Task: estimate the r²SCAN result for ScTiRhPt (F-43m, cubic).
Answer: absorptive part of the interband relative permittivity at 3 eV 11 and absorptive part of the interband relative permittivity at 5 eV 11